DFT results

compound; functional; remark; upper bound on log10(k∞/s⁻¹) at 200 °C; upper bound on log10(k∞/s⁻¹) at 300 °C; upper bound on log10(k∞/s⁻¹) at 400 °C
gas-phase reaction ZnF(OH) → Zn(OH) + F; a collision-limit estimate on r2SCAN-D4//PBE0-D3(BJ); not checked against measurements; -38.9; -29.2; -22.3
gas-phase reaction TiCl2(NMe2)2 → TiCl(NMe2)2 + Cl; a collision-limit estimate on PBE0-D3(BJ); not checked against measurements; -30.8; -22.5; -16.6
the gas-phase reaction GaCl2(NEt2) → GaCl2 + NEt2; a collision-limit estimate on ωB97M(2)//PBE0-D3(BJ); not checked against measurements; -15.3; -9.1; -4.8
the gas-phase reaction AlMe2(NEtMe) → AlMe(NEtMe) + Me; a collision-limit estimate on r2SCAN-D4//PBE0-D3(BJ); not checked against measurements; -17.4; -11.2; -6.8